Computed values

A neutral Hᵢ center in ordered CdS₀.₂₅Se₀.₂₅Te₀.₅ (P4̄m2, #115) (32-atom supercell, elemental reference states) was studied in r2SCAN, where its ΔE_f equals 1.65 eV.